DFT results

## U2NiLiS5 (Cmc21)
r2SCAN results
closest Ni–S contact distance: 2.18 Å
closest Li–S contact distance: 2.50 Å
closest U–S contact distance: 2.78 Å

## SrS2 (strontium disulfide) (I4/mcm)
r2SCAN results
shortest S–S distance: 2.11 Å
closest Sr–S contact distance: 3.10 Å